Calculated properties

[DFT-r2SCAN] CsCaCl3 (#127) (remark: doubtful; without LO-TO splitting): top zone-centre optical mode = 266 cm-1